| Compound | Case | Theory | Result |
|---|---|---|---|
| Mn–Zr pair (neutral atoms, isolated) | lowest electronic state found, spin-unrestricted | scalar-relativistic r²SCAN | expectation value of the S² operator with the atoms 1.2 Å apart 0.75; expectation value of the S² operator with the atoms 1.3 Å apart 0.75; expectation value of the S² operator with the atoms 1.4 Å apart 0.75; expectation value of the S² operator with the atoms 1.5 Å apart 0.75; expectation value of the S² operator with the atoms 1.6 Å apart 0.76; expectation value of the S² operator with the atoms 1.8 Å apart 1.65 |
| Se–Hg pair (neutral atoms, isolated) | lowest electronic state found, spin-unrestricted | scalar-relativistic r²SCAN | expectation value of the S² operator with the atoms 0.8 Å apart 0.00; expectation value of the S² operator with the atoms 0.9 Å apart 0.00; expectation value of the S² operator with the atoms 1 Å apart 0.00; expectation value of the S² operator with the atoms 1.1 Å apart 0.00; expectation value of the S² operator with the atoms 1.2 Å apart 0.00; expectation value of the S² operator with the atoms 1.3 Å apart 0.00 |